First-principles data

| Crystal | Symmetry | System | Theory | Remark | Result |
|---|---|---|---|---|---|
| pristine Mo(110) | - | C atom (bonded to 2 H and 2 C) of intact adsorbed Si(nPr)Cl3, surface concentration Γ = 0.89 nm⁻² | r2SCAN on r2SCAN+rVV10 geometries | at best metastable, as a reacted form is lower | Bader charge on C in the ground state 0.09 e; Bader charge of C with the core hole (hole charge included) -1.07 e; change in adsorbate Bader electron population from the ground state to the core-hole state (overestimates electron transfer) 0.39 |
| the reaction B2* → 2 B* on Ir(111) | - | - | harmonic transition-state theory on r2SCAN+rVV10//rev-vdW-DF2 | the same calculation in rev-vdW-DF2 missed its lab check on barriers | log10 k_f(200 °C) in s⁻¹ 5.2; log10 k_f(300 °C) in s⁻¹ 6.6; log10 k_f(400 °C) in s⁻¹ 7.5; log10 of the site-normalized backward rate constant in s⁻¹ at unit coverages, 300 °C 4.8 |
| Mo on W's site beside an adatom of H in free-standing monolayer 2H-WS2 | - | - | rev-vdW-DF2 | not checked against measurements | binding energy E_b for neutral defects (positive = bound) 0.17 eV |
| TiAlN2 | I41/amd | Ni migration by the interstitial mechanism, an ordered alloy | optB86b-vdW on r2SCAN geometries | not checked against measurements | activation energy for migration in the [100] direction 1.23 eV; activation energy for migration in three dimensions 1.26 eV; highest saddle-point energy along the Ni diffusion path relative to bulk Ni 7.19 eV |
| elementary step Ta(CH3O)* → Ta* + CH3O* on the Al-terminated Al3Ta(110) slab | - | - | rev-vdW-DF2 | - | tantalum-oxygen distance in the activated complex (bond being broken) 2.81 angstrom; ν‡ (magnitude of the imaginary frequency, fixed slab) 160 cm-1; net Bader charge of the adsorbate at the transition state -1.25 e; ZPE(TS) − ZPE(reactant state) -0.02 eV |
| monoclinic ZrO2 | - | Bi_{Zr}, charge +1, atom: Zr with 7 O at 2.05 to 2.30 Å, 3.5 Å from the defect | HSE06 ΔSCF on r2SCAN geometries | such values missed their lab check, which had only other elements | ΔBE(Zr 3d) vs. defect-free bulk 0.23 eV |
| a 4-atom Mo cluster on TiN(111), with a full layer of NH in the places of the next N | - | lowest form found, unreacted with the surface | PBEsol | the same calculation in r2SCAN+rVV10 missed its lab check; rests on an intact structure that is metastable against reacting with the surface; an idealized termination | cluster binding energy per atom vs. separated adatoms on the surface (positive = bound) 0.77 eV; energy to remove one atom from the cluster as an isolated adatom 2.04 eV; energy per atom relative to the bulk metal 2.19 eV; per-atom atomization energy of the supported cluster, to free atoms and the bare surface 4.93 eV; energy required to break up into separate 2- and 2-atom clusters on the surface 2.61 eV |
| amorphous InGaO_x (In/Ga = 1/2) | - | In atom (bonded to 5 O at 2.04 to 2.19 Å), defect-free, melt-quenched sample 2 | r2SCAN | such values missed their lab check, which had only other elements; a learned potential made the glass | C_Q (e²qQ/h) of ¹¹⁵In 323 MHz; quadrupolar asymmetry parameter η_Q 0.62 |
| a single Ru adatom on one layer of pseudomorphic Ni on Cu(100) | - | - | PBEsol | the added element's arrangement is assumed | adatom–Ni bond length (shortest) at the lowest-barrier diffusion transition state 2.19 angstrom; saddle-point height over the outermost atom of the clean surface, lowest-energy hopping path 1.45 angstrom; Bader charge at the saddle point of the lowest-barrier hop 0.07 e; magnitude of the adatom's Hirshfeld spin moment at the transition state of the lowest-barrier hop 2.20 μB |
| reaction Rh(cod)(Cp)* → Rh(cod)* + (Cp)* on Rh(111) precovered with 3.8 NH per nm² | - | 1.57 nm² cell, cod: 1,5-cyclooctadiene | optB88-vdW//rev-vdW-DF2 | the same calculation in rev-vdW-DF2 missed its lab check on clean surfaces' barriers; the clean surface's value is doubtful; only an estimate, as no saddle converged; it binds differently on the clean surface | transition-state energy relative to that on the clean surface, both referenced to the gas phase 0.92 eV |
| transition state of the first step in aqueous-phase Si-Ge cleavage of the SiGe model compound SiH(GeH3)(SiH3)-GeH3 by F⁻ | - | 3 further explicit waters, etchant at 1 mol/L, associative path; at this point: Si-F forms | B3LYP-D4/C-PCM | - | Si–Ge(leaving group) distance 2.499 angstrom; modulus of the imaginary frequency ω_i 41 cm-1; Si···F distance for the bond being formed 2.043 angstrom; bond angle between the attacking and departing groups 176 ° |
| silyl-transfer reaction CoCl2 + SiH4 → Co(SiH3)Cl + HCl in the gas phase | - | - | ωB97X-D3(BJ) | - | entropy change of the reaction at 298 K and 1 bar 18.7 J/(mol K); ΔZPE_rxn -4.4 kJ/mol |